Computed values

Compound, Space group, Case, Method, Result
Ca2Pt3ZnSi4, C222, "Sb substituting for Si (site 1 of 3), 1 in 12", HSE06 hybrid DFT, D(E) averaged from about 0.4 eV below to about 0.4 eV above EF 0.317 states/eV per atom
ZrHf2Ta2Co, I-4m2, -, r2SCAN meta-GGA, D(E) averaged from about 0.4 eV below to about 0.4 eV above EF 0.950 states/eV per atom; spin polarization around the Fermi energy 5.31 %